Computed values

orthorhombic Mn2Pt5Zn (Pbam) by r²SCAN -> elastic tensor component C11 334 GPa, elastic tensor component C12 121 GPa, elastic tensor component C13 168 GPa, elastic tensor component C22 326 GPa, elastic tensor component C23 174 GPa, elastic tensor component C33 285 GPa